Computed values

Task: estimate the r2SCAN meta-GGA result for the (130) surface of Mg2ZnO3 in Immm.
Answer: ionization potential 5.03 eV

Q: What does r²SCAN+rVV10 give for F-43m zinc telluride (110) covered by P-62m palladium silicide (11-21) (remark: this method failed a lab check: work of separation)?
A: The ideal work of separation (W_sep) is 0.872 J m-2.

Task: estimate the r²SCAN+rVV10 result for monolayer phosphorene contacted by platinum(111) (remark: the sheet didn't stay whole).
Answer: Wad (unrelaxed) 3.18 J m-2, interlayer spacing at the contact 2.04 Å, WF of the contact 5.85 eV and ΔE_vac on adding the sheet -1.35 eV

Q: What does r²SCAN+rVV10 with HSE06 band edges give for the Fm-3m gold(100)/P4/nmm lanthanum fluorosulfide (001) interface (remark: this method failed a lab check: a barrier's change between two metals on one substrate)?
A: The Ec − EF at the interface is 0.0131 eV and the EF − Ev at the interface is 2.34 eV.

Task: estimate the r²SCAN+rVV10 result for R3m IGZO(11-20) covered by P6/mmm vanadium diboride (10-11).
Answer: shortest nearest-neighbour distance across the interface 1.42 Å and interface dipole Δ 0.624 eV

Q: What does r²SCAN+rVV10 give for Pnma antimony selenide (100) covered by P4/nmm SrTiN2(001)?
A: The ideal work of separation (W_sep) is 0.397 J m-2, the shortest nearest-neighbour distance across the interface is 3.18 Å and the interface dipole Δ is -1.22 eV.

Task: estimate the r²SCAN+rVV10 result for Amm2 barium titanate (010) covered by Pnma strontium metatantalate (100).
Answer: ideal work of separation (W_sep) 2.45 J m-2, shortest nearest-neighbour distance across the interface 2.08 Å and interface dipole Δ 0.647 eV

Q: What does r²SCAN+rVV10 with HSE06 band edges give for F-43m BAs(110) on P4mm BaTiO3(100), fit 3?
A: The band offset VBM(BAs) − VBM(BaTiO3) is 1.74 eV and the band offset CBM(BAs) − CBM(BaTiO3) is 0.206 eV.

Task: estimate the r2SCAN meta-GGA result for amorphous SiO2/HfO2 with an oxide layer of 75% Sm and 25% Dy (remark: a learned potential made the glass).
Answer: threshold voltage shift -0.365 V, added thickness 2.74 Å and ΔE per cation vs. crystalline oxide -0.201 eV

Q: What does r²SCAN+rVV10 with HSE06 band edges give for a Fm-3m lead selenide (100)/I-43m tetracalcium trialuminate (100) junction?
A: The band offset VBM(PbSe) − VBM(Ca4Al6O13) is 2.73 eV and the band offset CBM(PbSe) − CBM(Ca4Al6O13) is -2.56 eV.

Task: estimate the r²SCAN+rVV10 result for P2_1/m hafnium triselenide (001) covered by Cmc2_1 strontium bismuth tantalate (100), fit 2.
Answer: ideal work of separation (W_sep) 0.286 J m-2, shortest nearest-neighbour distance across the interface 3.04 Å and interface dipole Δ 0.529 eV

Task: estimate the r²SCAN+rVV10 result for Pna2_1 cadmium diphosphide (100) covered by I4_1/a CaZnF4(001).
Answer: ideal work of separation (W_sep) 0.486 J m-2, shortest nearest-neighbour distance across the interface 2.64 Å and interface dipole Δ -0.486 eV

Q: What does r²SCAN+rVV10 give for I4/mcm ditungsten boride (001) covered by I4/mmm indium(101)?
A: The ideal work of separation (W_sep) is 2.80 J m-2, the shortest nearest-neighbour distance across the interface is 2.82 Å and the work function of In minus that of W2B is -1.16 eV.

Q: What does r²SCAN+rVV10 with HSE06 band edges give for the Pm-3m TbMg(110)/Fm-3m lead selenide (110) interface (remark: this method failed a lab check: a barrier's change between two metals on one substrate; 4f levels left out)?
A: The EF − Ev at the interface is 0.453 eV.

Q: What does r2SCAN meta-GGA give for amorphous SiO2/HfO2 with an oxide layer of V (remark: a learned potential made the glass)?
A: The ΔE per cation vs. crystalline oxide is -0.210 eV.

Task: estimate the r²SCAN+rVV10 result for Fm-3m barium selenide (100) covered by P6_3/mmc magnesium(0001).
Answer: shortest nearest-neighbour distance across the interface 2.73 Å and interface dipole Δ 1.15 eV

Task: estimate the r²SCAN+rVV10 result for P-3m1 thulium oxysulfide (0001) covered by P-3m1 discandium carbide (0001) (remark: this method failed a lab check: work of separation).
Answer: ideal work of separation (W_sep) 0.988 J m-2

Task: estimate the r²SCAN+rVV10 with HSE06 band edges result for a Fm-3m lithium telluride (111)/P6_3/mmc tungsten diselenide (0001) junction.
Answer: band offset VBM(Li2Te) − VBM(WSe2) 0.810 eV and band offset CBM(Li2Te) − CBM(WSe2) 2.31 eV

Task: estimate the r²SCAN+rVV10 with HSE06 band edges result for monolayer titanium trisulfide contacted by antimony(0001) (remark: this method failed a lab check: a barrier's change between two contacts, against spectra).
Answer: Ec − EF at the interface 0.264 eV and EF − Ev at the interface 0.851 eV

Task: estimate the r2SCAN meta-GGA result for CaZn2Al4 in Cmmm.
Answer: V/N 18.2 A^3/atom

Task: estimate the r²SCAN+rVV10 with HSE06 band edges result for P63/mmc BaAgSb(0001) on F-43m GaSb(111)B, fit 3.
Answer: band offset VBM(BaAgSb) − VBM(GaSb) 0.183 eV and band offset CBM(BaAgSb) − CBM(GaSb) -0.0763 eV

Task: estimate the HSE06 + spin-orbit coupling result for Al0.0625Ga0.9375As/Al0.9375Ga0.0625As on GaAs(001).
Answer: band offset CBM(Al0.9375Ga0.0625As) − CBM(Al0.0625Ga0.9375As) 0.0848 eV, band offset VBM(Al0.0625Ga0.9375As) − VBM(Al0.9375Ga0.0625As) 0.510 eV, calculated band gap of Al0.0625Ga0.9375As 1.37 eV and calculated band gap of Al0.9375Ga0.0625As 1.97 eV

Q: What does r2SCAN meta-GGA give for the (510) surface of Ti5N2 in C2/c?
A: The work function is 4.12 eV.

Task: estimate the r²SCAN+rVV10 result for P-4m2 Si3Ge(112) [diamond structure (110)] on F-43m SiC(110).
Answer: ideal work of separation (W_sep) 3.29 J m-2, shortest nearest-neighbour distance across the interface 1.88 Å and interface dipole Δ 0.175 eV